First-principles data

the gas-phase dissociation GeMe(NH2)3⁺ → GeMe(NH2)2⁺ + NH2 was studied in ωB97M-V//ωB97X-D3(BJ) (remark: not checked against measurements), where its ΔE_diss(0 K) equals 1.23 eV. Within ωB97M-V//ωB97X-D3(BJ), removal of one neutral OH fragment from the free InF(OH)⁻ ion to leave InF⁻ (remark: not checked against measurements) is found to have a ΔE_diss(0 K) of 4.10 eV. the gas-phase dissociation Ti(CH2SiMe3)Cl3⁻ → TiCl3 + CH2SiMe3⁻ was studied in ωB97M-V//ωB97X-D3(BJ) (remark: not checked against measurements), where its ΔE_diss(0 K) equals 3.92 eV. Within ωB97M-V//ωB97X-D3(BJ), the gas-phase dissociation AlCl(OMe)⁻ → AlCl + OCH3⁻ (remark: not checked against measurements) is found to have a ΔE_diss(0 K) of 3.17 eV. the gas-phase dissociation Ta(NtBu)Cl3⁻ → TaCl3⁻ + NtBu was studied in ωB97M-V//ωB97X-D3(BJ) (remark: not checked against measurements; a ground state's spin is unsure), where its ΔE_diss(0 K) equals 6.04 eV. Within ωB97M-V//ωB97X-D3(BJ), the gas-phase dissociation SnO(OH)⁺ (rearranged) → SnO⁺ + OH (remark: not checked against measurements) is found to have a ΔE_diss(0 K) of 2.70 eV. Within ωB97M-V//ωB97X-D3(BJ), the loss of neutral Ga from gas-phase Ga(SH)⁺ to give SH⁺ (remark: not checked against measurements) is found to have a ΔE_diss(0 K) of 5.04 eV. Within ωB97M-V//ωB97X-D3(BJ), the gas-phase dissociation CF3OCHF2⁺ → CHF2O⁺ (rearranged) + CF3 (parent molecule: difluoromethyl trifluoromethyl ether) (remark: not checked against measurements; the ion is at best metastable) is found to have a ΔE_diss(0 K) of -0.80 eV. Within ωB97M-V//ωB97X-D3(BJ), the gas-phase dissociation Zr(NMe2)(OH)2⁺ → Zr(OH)2⁺ + NMe2 (remark: not checked against measurements) is found to have a ΔE_diss(0 K) of 4.24 eV. Within ωB97M-V//ωB97X-D3(BJ), the fragmentation pathway [GeH3(OH)]⁺ → GeH2(OH) + [H]⁺ (gas phase) (remark: not checked against measurements) is found to have a ΔE_diss(0 K) of 6.32 eV. SbOBr3⁻(g) → SbOBr2⁻(g) + Br(g) was studied in ωB97M-V//ωB97X-D3(BJ) (remark: not checked against measurements), where its ΔE_diss(0 K) equals 1.15 eV. bond cleavage in isolated Ir(OH)2⁻ giving Ir(OH) + OH⁻ was studied in ωB97M-V//ωB97X-D3(BJ) (remark: not checked against measurements), where its ΔE_diss(0 K) equals 4.09 eV. Within ωB97M-V//ωB97X-D3(BJ), the gas-phase dissociation AlOCl⁻ → AlCl + O⁻ (remark: not checked against measurements) is found to have a ΔE_diss(0 K) of 4.32 eV. the gas-phase dissociation MeOCH2CH2OMe⁺ → CH3OCH2CH2 + OCH3⁺ (rearranged) (parent molecule: 1,2-dimethoxyethane) was studied in ωB97M-V//ωB97X-D3(BJ) (remark: not checked against measurements), where its ΔE_diss(0 K) equals 1.83 eV. removal of a neutral NCO fragment from SiF2(NCO)⁺ in vacuum to leave SiF2⁺ was studied in ωB97M-V//ωB97X-D3(BJ) (remark: not checked against measurements), where its ΔE_diss(0 K) equals 5.42 eV. Within ωB97M-V//ωB97X-D3(BJ), the gas-phase dissociation AlHMe⁺ → AlMe + H⁺ (remark: not checked against measurements) is found to have a ΔE_diss(0 K) of 8.84 eV. the gas-phase dissociation InMe3(C2H4)⁻ → InMe2(C2H4)⁻ + CH3 was studied in ωB97M-V//ωB97X-D3(BJ) (remark: not checked against measurements), where its ΔE_diss(0 K) equals 2.16 eV. the gas-phase dissociation SnMe3(NEt2)⁻ → SnMe2(NEt2) + CH3⁻ was studied in ωB97M-V//ωB97X-D3(BJ) (remark: not checked against measurements; the ion is at best metastable), where its ΔE_diss(0 K) equals 2.29 eV. Within ωB97M-V//ωB97X-D3(BJ), the gas-phase dissociation AsH2(NEtMe)⁻ → AsH2⁻ + NEtMe (remark: not checked against measurements; the ion is at best metastable) is found to have a ΔE_diss(0 K) of 0.32 eV. removal of one neutral OH fragment from the free TiF(OH)3⁻ ion to leave TiF(OH)2⁻ was studied in ωB97M-V//ωB97X-D3(BJ) (remark: not checked against measurements), where its ΔE_diss(0 K) equals 4.71 eV. the dissociation of rearranged Ge(O)H⁺ into GeH⁺ and O in the gas phase was studied in ωB97M-V//ωB97X-D3(BJ) (remark: not checked against measurements), where its ΔE_diss(0 K) equals 6.70 eV. Within ωB97M-V//ωB97X-D3(BJ), the gas-phase dissociation TiMe2⁺ → TiMe + CH3⁺ (remark: not checked against measurements) is found to have a ΔE_diss(0 K) of 5.79 eV. Within ωB97M-V//ωB97X-D3(BJ), the gas-phase dissociation MoEtCl3⁺ (rearranged) → MoCl3 + C2H5⁺ (remark: not checked against measurements) is found to have a ΔE_diss(0 K) of 1.89 eV. the gas-phase dissociation GeH2(OH)⁺ → GeH2⁺ (as loosely held pieces) + OH was studied in ωB97M-V//ωB97X-D3(BJ) (remark: not checked against measurements), where its ΔE_diss(0 K) equals 4.34 eV. the gas-phase dissociation InEt2⁺ → InEt⁺ + C2H5 was studied in ωB97M-V//ωB97X-D3(BJ) (remark: not checked against measurements), where its ΔE_diss(0 K) equals 2.20 eV. Within ωB97M-V//ωB97X-D3(BJ), the gas-phase dissociation Se(OEt)⁻ → Se + OEt⁻ (remark: not checked against measurements) is found to have a ΔE_diss(0 K) of 2.60 eV. Within ωB97M-V//ωB97X-D3(BJ), the gas-phase dissociation Ru(EtCp)Me(CO)⁺ → Ru(EtCp)Me + CO⁺ (remark: not checked against measurements) is found to have a ΔE_diss(0 K) of 8.93 eV. the fragmentation of gaseous SiH2⁺ to SiH⁺ and a neutral H atom was studied in ωB97M-V//ωB97X-D3(BJ) (remark: not checked against measurements), where its ΔE_diss(0 K) equals 1.96 eV. Within ωB97M-V//ωB97X-D3(BJ), the gas-phase dissociation SiFI⁺ → SiI⁺ + F (remark: not checked against measurements) is found to have a ΔE_diss(0 K) of 3.83 eV. Within ωB97M-V//ωB97X-D3(BJ), the gas-phase dissociation ZrF4(NHMe2)⁺ (in loosely held pieces) → ZrF3(NHMe2)⁺ + F (remark: not checked against measurements) is found to have a ΔE_diss(0 K) of 3.52 eV. the gas-phase dissociation ZrBr3⁻ → ZrBr2⁻ + Br was studied in ωB97M-V//ωB97X-D3(BJ) (remark: not checked against measurements; a ground state's spin is unsure), where its ΔE_diss(0 K) equals 4.39 eV. Within ωB97M-V//ωB97X-D3(BJ), the gas-phase dissociation Hf(OMe)4(NCMe)⁺ → Hf(OMe)3(NCMe) + OCH3⁺ (rearranged) (NCMe: acetonitrile) (remark: not checked against measurements) is found to have a ΔE_diss(0 K) of 3.57 eV.